Computed values

Compound  Case  Method  Remark  Result
amorphous InGaZnO4  O atom (bonded to 3 In at 2.05 to 2.19 Å), quenched, defect-free, sample ID 4  LAK on r2SCAN geometries  such values missed their lab check; a learned potential made the glass  ¹⁷O C_Q 4.57 MHz
the 180° domain wall on (100) in polar orthorhombic (Pca21) ZrO2  with the tetragonal pattern kept and the polar layers shifted by half a cell, strained across the polar axis by 0% along a and +3% along b  r2SCAN+rVV10  not checked against measurements  wall energy 309 mJ/m²; cross-wall polarization change (O staying in its cation tetrahedron) 97.5 μC/cm2; excess length normal to the domain wall 12 pm